DFT results

DD-PBE0 on HSE06 geometries predicts that interstitial Rh in monoclinic HfO2 in P21/c (charge +2, spin 1/2, about Ci symmetry, nucleus: Hf with 7 O at 2.04 to 2.24 Å, 7.03 Å from the atom with the most spin, mean of 2 alike) (remark: hardly checked against measurements for such a metal; the isotropic part lacks core polarization) has a Hf-177 isotropic HFCC of 1.73 MHz and an axial part (A∥ − A$_{iso}$)/2 of the ¹⁷⁷Hf hyperfine tensor of 0.10 MHz.
HSE06 gives Al on Zr's site next to Ta on Hf's site in HfZrO4 in Pc (polar orthorhombic phase, Hf and Zr in alternate (001) planes, charge +1, spin 1/2, about C1 symmetry, nucleus: Hf with 7 O at 2.01 to 2.32 Å, 2.32 Å from the atom with the most spin) (remark: hardly checked against measurements for such a metal; a lower, rearranged state exists; the isotropic part lacks core polarization) a Hf-177 isotropic HFCC of -10.9 MHz and an axial part (A∥ − A$_{iso}$)/2 of the ¹⁷⁷Hf hyperfine tensor of -0.20 MHz.
r²SCAN on HSE06 geometries predicts that the vacancy–F complex (V$_{\mathrm{O}}$–F$_{\mathrm{O}}$) in hafnon (HfSiO$_4$) (charge -2, spin 1/2, about Cs symmetry, nucleus: Hf with 6 O at 2.09 to 2.33 Å and 1 F at 2.23 Å, 3.4 Å from the atom with the most spin) (remark: hardly checked against measurements for such a metal; the orbital term is left out, and may be large; the isotropic part lacks core polarization) has a Hf-177 isotropic HFCC of -21.3 MHz and an axial part (A∥ − A$_{iso}$)/2 of the ¹⁷⁷Hf hyperfine tensor of -0.54 MHz.